Calculated properties

transition-state theory on rev-vdW-DF2//r²SCAN+rVV10 predicts that the reaction [C2H5O]* + Mo(cht)(CO)3 → [C2H5O]Mo(cht)(CO)2* + CO (Mo(cht)(CO)3 = tricarbonyl(cycloheptatriene)molybdenum) at a full inhibitor layer of ethanol (bound by EtOH + OH* → C2H5O* + H2O; 5.4 per nm²), less one molecule per cell, on amorphous Al2O3 with 7.2 OH per nm² (1.11 nm² cell, gas at 10 Pa) (remark: not checked against measurements; a spectator ligand has slipped on or left its metal; from a constrained structure, not a true saddle; one patch of a glass that a learned potential made; the slab has a lower form; with estimated vibrations) has a Arrhenius activation energy of the reaction from the adsorbed state (250 °C) of 1.58 eV, a log10 of the rate constant of the reaction from the adsorbed state in s⁻¹ (250 °C) of -2.1, a log10 of the reverse rate constant in s⁻¹ (250 °C) of 9.7 and a log10 of the reaction probability per collision (250 °C) of -13.7.
transition-state theory on r²SCAN+rVV10 gives the reaction SiH2(NEt2)2 → SiH(NEt2)2* + H* (SiH2(NEt2)2 = bis(diethylamino)silane) at a full inhibitor layer of (dimethylamino)trimethylsilane (bound by SiMe3(NMe2) → SiC5H14N* + ½ H2; 1.9 per nm²) on bare Ru(0001) (1.57 nm² cell, gas at 10 Pa) (remark: not checked against measurements; from a constrained structure, not a true saddle; the inhibitors move aside, over an unknown barrier; the rate leaves out the wait in a deeper state, so may be far too fast; the top may be a constrained point on the way into the layer; with estimated vibrations) a Arrhenius activation energy of the reaction from the adsorbed state (250 °C) of 0.66 eV, a log10 of the prefactor of the reaction from the adsorbed state in s⁻¹ (250 °C) of 12.1, a log10 of the rate constant of the reaction from the adsorbed state in s⁻¹ (250 °C) of 5.7, a log10 of the reverse rate constant in s⁻¹ (250 °C) of -6.7 and a log10 of the reaction probability per collision (250 °C) of -9.0.
transition-state theory on rev-vdW-DF2//r²SCAN+rVV10 predicts that the reaction N-H* + HfCl4 → N-HfCl3* + HCl at a full inhibitor layer of hexafluoroacetylacetone (enol) (bound by Hhfac + NH2* → C5HO2F6* + NH3; 1.7 per nm²), less one molecule per cell, on amorphous Si3N4 with 4.3 NH2 and 4.3 NH per nm² (1.16 nm² cell, gas at 10 Pa) (remark: not checked against measurements; an unconfirmed saddle; its edge-sharing tetrahedra may be unusually reactive; one patch of a glass that a learned potential made; the slab has a lower form; with estimated vibrations) has a Arrhenius activation energy of the reaction from the adsorbed state (250 °C) of 1.27 eV, a log10 of the rate constant of the reaction from the adsorbed state in s⁻¹ (250 °C) of 0.9 and a log10 of the reaction probability per collision (250 °C) of -2.3.
transition-state theory on optB88-vdW//r²SCAN+rVV10 gives the reaction Mo(cht)(CO)3 → Mo(cht)(CO)2* + CO (Mo(cht)(CO)3 = tricarbonyl(cycloheptatriene)molybdenum) on amorphous SiO2 with a methylated surface, used as a model of SiOCH, having 2.8 Si-CH3 and 1.4 OH per square nanometer (1.45 nm² supercell, gas pressure 10 Pa) (remark: r2SCAN+rVV10 missed its lab check on sticking probabilities; one patch of a glass that a learned potential made; the slab may have a lower form; with estimated vibrations) a Arrhenius activation energy of the reaction from the adsorbed state (250 °C) of 1.72 eV, a log10 of the rate constant of the reaction from the adsorbed state in s⁻¹ (250 °C) of -3.4, a log10 of the reverse rate constant in s⁻¹ (250 °C) of 11.5 and a log10 of the reaction probability per collision (250 °C) of -13.4.
transition-state theory on r²SCAN+rVV10 predicts that the reaction Ru(tmm)(CO)3 → C7H5O3Ru* + H* (by C-H scission; Ru(tmm)(CO)3 = tricarbonyl(trimethylenemethane)ruthenium) at a full inhibitor layer of ethanol (bound by EtOH → C2H5O* + ½ H2; 6.7 per nm²) on bare W(110) (1.48 nm² cell, gas at 10 Pa) (remark: not checked against measurements; from a constrained structure, not a true saddle; the inhibitors move aside, over an unknown barrier; the top may be a constrained point on the way into the layer; with estimated vibrations) has a Arrhenius activation energy of the reaction from the adsorbed state (250 °C) of 3.51 eV, a log10 of the prefactor of the reaction from the adsorbed state in s⁻¹ (250 °C) of 9.8, a log10 of the rate constant of the reaction from the adsorbed state in s⁻¹ (250 °C) of -23.9, a log10 of the reverse rate constant in s⁻¹ (250 °C) of -6.2 and a log10 of the reaction probability per collision (250 °C) of -38.6.
transition-state theory on rev-vdW-DF2//r²SCAN+rVV10 gives the reaction [C2H6N]* + Ru(dmbd)(CO)3 → [C2H6N]Ru(dmbd)(CO)2* + CO (Ru(dmbd)(CO)3 = tricarbonyl(2,3-dimethylbutadiene)ruthenium) at a full inhibitor layer of bis(dimethylamino)dimethylsilane (bound by SiMe2(NMe2)2 → SiC4H12N* + C2H6N*; 1.1 per nm²) on clean TiN(100) surface (1.78 nm² supercell, gas pressure 10 Pa) (remark: not checked against measurements; from a constrained structure, not a true saddle; its electronic state is in doubt; with estimated vibrations) a Arrhenius activation energy of the reaction from the adsorbed state (250 °C) of 1.88 eV, a log10 of the rate constant of the reaction from the adsorbed state in s⁻¹ (250 °C) of -5.0, a log10 of the reverse rate constant in s⁻¹ (250 °C) of 7.5 and a log10 of the reaction probability per collision (250 °C) of -20.3.
transition-state theory on optB88-vdW//r²SCAN+rVV10 gives the reaction MoO2Cl2 → MoO2Cl* + Cl* at a full inhibitor layer of butanethiol (bound by BuSH → C4H9S* + H*; 0.8 per nm²) on clean a-HfO2 surface (1.19 nm² supercell, gas pressure 10 Pa) (remark: not checked against measurements; an unconfirmed saddle; one patch of a glass that a learned potential made; with estimated vibrations) a Arrhenius activation energy of the reaction from the adsorbed state (400 °C) of 1.07 eV, a log10 of the rate constant of the reaction from the adsorbed state in s⁻¹ (400 °C) of 5.2, a log10 of the reverse rate constant in s⁻¹ (400 °C) of 4.0 and a log10 of the forward rate per site in s⁻¹, ignoring the reverse reaction (400 °C) of 4.1.
transition-state theory on r²SCAN+rVV10 predicts that the reaction WCl5 → WCl4* + Cl* on bare Cu(111) slab (0.88 nm² supercell, gas pressure 10 Pa) (remark: this method missed its lab check on sticking probabilities) has a Arrhenius activation energy of the reaction from the adsorbed state (250 °C) of 0.23 eV, a log10 of the prefactor of the reaction from the adsorbed state in s⁻¹ (250 °C) of 12.7, a log10 of the rate constant of the reaction from the adsorbed state in s⁻¹ (250 °C) of 10.5, a log10 of the reverse rate constant in s⁻¹ (250 °C) of 8.1 and a log10 of the forward rate per site in s⁻¹, ignoring the reverse reaction (250 °C) of 4.1.